Calculated properties

crystal & system & functional & remark & result \\
\hline
gas-phase reaction Ti(N(CH3)2)4 + SiH3NHSiH3 → Ti(N(SiH3)2)(N(CH3)2)3 + HN(CH3)2 & second reactant: a molecular model of an imide bridge; surface modeled: silicon nitride & r²SCAN-D4 on a saddle from the learned potential OrbMol-v2 & not checked against measurements; DFT didn't confirm this saddle & electronic energy of the transition state for step 1 of 2 on the singlet pathway relative to the separated reactants 9.4 kJ mol⁻¹ \\
Ta(CH₃)₃Cl₂ + SiF₂ → Ta(SiF₂CH₃)(CH₃)₂Cl₂ (insertion, gas phase) & - & PW6B95-D3(BJ) on a saddle from the learned potential OrbMol-v2 & not checked against measurements; DFT didn't confirm this saddle & electronic energy of the singlet transition state relative to the separated reactants -21.0 kJ mol⁻¹ \\